Computed values

At the DFT-HSE06 level, a film, in (001) orientation, of Al2Si2O7 (about 9 Å thick (on the ordered crystal's own axes), with Sc for the outermost Al) shows an EA of 1.17 eV.

At the DFT-PBEsol level, CoMnTaSc in P4mm, #99 shows a formation energy from the elements of -0.23 eV per atom.

At the DFT-PBE level, the (11-20) surface plane of PbSb2O6-type SrSb2O6 (10.7 Å film) shows a valence band maximum below the vacuum level of 7.11 eV.

According to DFT-r2SCAN, the (010) surface plane of SnSi3 in Fmm2, #42 (14.5 Å film, hydrogen-capped) has a valence band maximum below the vacuum level of 4.48 eV.